DFT results

α-cristobalite SiO2(101) surface with 4.9 single silanol groups per nm², band of the symmetric Si-C stretch of CH3 bonded to Si (mixed with the symmetric Si-O stretch of O bonded to two Si; one mode per cell) at the reacting site before the step O-SiMe3* + HfCl4 → O-HfCl3* + SiMe3Cl (earlier: SiMe3(NMe2) binds at O-H and loses NMe2 as HNMe2), A_cell = 1.6 nm² | rev-vdW-DF2 | mean bond distance of the stretching bonds: 1.871 Å